B₄N₃P [Cm, No. 8] | GFN1-xTB (tight binding) | mh* (harmonic average over directions) 0.545 m₀
GeSi₁₅ [P3m1, No. 156], +2.4% shear strain between [0001] and [11-20] | DFT (PBEsol) (remark: doubtful: the gap is so narrow that the bands may be inverted) | mh* (harmonic average over directions) 0.244 m₀
C₂SiTi [P3m1, No. 156], +3% biaxial strain in the (0001) plane | DFT-LDA (remark: doubtful) | mh* (harmonic average over directions) 1.415 m₀
AlGe₂O₆Ta [Fm3̄m, No. 225], at 7.5 GPa | DFT (PBE) | mh* (harmonic average over directions) 0.407 m₀
Sr₂HfTiO₆ (strontium hafnium titanium oxide) [Pmm2, No. 25] | r²SCAN+rVV10 (remark: doubtful) | mh* (harmonic average over directions) 1.271 m₀
GaIn₃O₆ (gallium indium oxide) [R3, No. 146] | DFT (PBEsol) (remark: doubtful) | mh* (harmonic average over directions) 1.662 m₀
AlH₃O₃ [P2₁2₁2₁, No. 19] | DFT (PBE) (remark: doubtful) | mh* (harmonic average over directions) 2.598 m₀
AsI3 [R-3], -1% uniaxial strain along [1-100] | DFT-LDA (remark: doubtful) | mh* (harmonic average over directions) 1.076 m₀
SnWS5 [C2], +4.5% shear strain between [010] and [100] | WC (remark: doubtful: the cells may differ in a second way, such as a distortion that only some of them made, so their differences needn't come from the stated change) | mh* (harmonic average over directions) 0.922 m₀
α-lithium gallate [R3̄m, No. 166], -1.2% uniaxial strain along [11-20] | WC (remark: doubtful) | mh* (harmonic average over directions) 1.241 m₀
Rb₂LiLuCl₆ (rubidium lithium lutetium chloride) [R3̄m, No. 166], on the lattice of Cs2LiLuCl6 | WC | mh* (harmonic average over directions) 1.775 m₀
ScGaInAlO6 [Cm], +0.8% uniaxial strain along [010] | DFT (PBEsol) (remark: doubtful) | mh* (harmonic average over directions) 1.937 m₀
AgCu₃OS [R3m, No. 160] | PBE+U+D3 | mh* (harmonic average over directions) 0.553 m₀ | arithmetic mean of the Voigt and Reuss shear moduli 7.05 GPa | polycrystalline Young's modulus (Hill) 20.38 GPa | C11 67.89 GPa | C12 50.85 GPa
SrPbTi2O6 [Pmm2], -2.25% biaxial strain in the (010) plane | WC (remark: doubtful) | mh* (harmonic average over directions) 0.787 m₀
gallium arsenide (GaAs), -3% biaxial strain in the (001) plane, other dimensions held | DFT (PBE) | mh* (harmonic average over directions) 0.079 m₀ | total energy per atom referenced to zero strain 21.20 meV/atom | direction-averaged in-plane stress σip (positive for tension) -5.014 GPa; vs expt.: unstrained GaAs (F-43m): hole mass 0.48 m_e
HgCd3S4 [Pm], at 4.5 GPa | r2SCAN meta-GGA | mh* (harmonic average over directions) 0.330 m₀